1. gaseous SnH2(tBu), name: (tert-butyl)dihydridotin: G0W0@ωB97X-D3(BJ)//ωB97X-D3(BJ) (remark: not checked against measurements) binding energy of occupied level 7 counted down from the HOMO, degenerate levels counted once 13.3 eV, binding energy of occupied level 8 counted down from the HOMO, degenerate levels counted once 13.8 eV, binding energy of occupied level 9 counted down from the HOMO, degenerate levels counted once 14.5 eV, binding energy of occupied level 10 counted down from the HOMO, degenerate levels counted once 14.9 eV, binding energy of occupied level 11 counted down from the HOMO, degenerate levels counted once 15.2 eV, binding energy of occupied level 12 counted down from the HOMO, degenerate levels counted once 16.4 eV
2. a-In-Zn-O (cation ratio In:Zn = 1:3), O atom (bonded to 4 Zn; 3.96 Å from the defect) at interstitial H (charge -1; as a hydroxyl; nearest metals Zn at 2.5 Å, In at 2.5 Å, Zn at 2.6 Å, In at 2.7 Å and Zn at 2.7 Å): HSE06 on r2SCAN geometries (remark: such values missed their lab check; a learned potential made the glass; it may ionize in a larger cell; metals trap two of the electrons, and in HSE06 such forms are almost never as stable as charge +1) ¹⁷O quadrupole coupling constant (C_Q) -2.17 MHz